Calculated properties

Ta5Nb6Pt (Immm) by r²SCAN → g(E_F) 0.91 per eV per atom
SrMg5Al2 (Immm) by r²SCAN → g(E_F) 0.37 per eV per atom